Simulation summary

According to PBEsol on rescaled r²SCAN geometries, one additional O atom incorporated in an amorphous Ta50Si20N30 matrix (in one cell, at the highest saddle of the easiest endless path, with nearby atoms Ta 1.96, Ta 1.96, Ta 1.97 Å away, without zero-point energy) (remark: not checked against measurements; the glass itself settled at a site, which makes this unsure; a site's energy may be too low, if the glass itself settled; a most stable site has a host atom moved to another place, and a lower one may have been missed; for H in metallic glasses such barriers are mostly above the measured ones; a learned potential made the glass) has a diffusion energy barrier of 2.84 eV.

At the PBEsol on rescaled r²SCAN geometries level, one additional F atom incorporated in an amorphous Ta4N matrix (mean over cells, without zero-point energy) (remark: not checked against measurements; a most stable site has a host atom moved to another place, and a lower one may have been missed; for H in metallic glasses such barriers are mostly above the measured ones; a learned potential made the glass) shows a diffusion energy barrier of 2.05 eV.

According to PBEsol on rescaled r²SCAN geometries, one additional F atom incorporated in an amorphous Ru80P20 matrix (mean over cells, without zero-point energy) (remark: not checked against measurements; a most stable site has a host atom moved to another place, and a lower one may have been missed; leaves out a cell with no converged saddle; for H in metallic glasses such barriers are mostly above the measured ones; a learned potential made the glass) has a diffusion energy barrier of 2.01 eV.

According to RPBE on rescaled r²SCAN geometries, one additional O atom incorporated in an amorphous ZrB2 matrix (mean over cells, without zero-point energy) (remark: not checked against measurements; a most stable site has a host atom moved to another place, and a lower one may have been missed; a cell of the glass isn't fully settled; the settled glass's own saddles weren't calculated, which makes the barrier unsure; for H in metallic glasses such barriers are mostly above the measured ones; a learned potential made the glass) has a diffusion energy barrier of 2.56 eV.

According to DFT (r2SCAN), one additional He atom incorporated in an amorphous Ta36Si14N50 matrix (in one cell, at the highest saddle of the easiest endless path, with nearby atoms Si 1.85, N 1.93, N 2.03, Si 2.11, Ta 2.63, Ta 2.69 Å away, without zero-point energy) (remark: not checked against measurements; the glass itself settled at a site, which makes this unsure; a most stable site has a host atom moved to another place, and a lower one may have been missed; for H in metallic glasses such barriers are mostly above the measured ones; a learned potential made the glass) has a diffusion energy barrier of 1.90 eV.

According to DFT (r2SCAN), an extra N atom in amorphous Ru72B28 (mean over cells, without zero-point energy) (remark: not checked against measurements; a most stable site has a host atom moved to another place, and a lower one may have been missed; an unconverged hop may be higher; for H in metallic glasses such barriers are mostly above the measured ones; a learned potential made the glass) has a diffusion energy barrier of 1.68 eV.

At the DFT (r2SCAN) level, one additional Br atom incorporated in an amorphous Ta2N matrix (in one cell, at the highest saddle of the easiest endless path, with nearby atoms Ta 2.42, Ta 2.43, Ta 2.56, N 2.66, Ta 2.67, N 2.72, N 2.73, Ta 2.76, Ta 2.95 Å away, without zero-point energy) (remark: not checked against measurements; a most stable site has a host atom moved to another place, and a lower one may have been missed; an unconverged hop may be higher; for H in metallic glasses such barriers are mostly above the measured ones; a learned potential made the glass) shows a diffusion energy barrier of 4.58 eV.

According to RPBE on rescaled r²SCAN geometries, one additional H atom incorporated in an amorphous W36Si14N50 matrix (mean over cells, without zero-point energy) (remark: not checked against measurements; a site's energy may be too low, if the glass itself settled; for H in metallic glasses such barriers are mostly above the measured ones; a learned potential made the glass) has a diffusion energy barrier of 1.64 eV.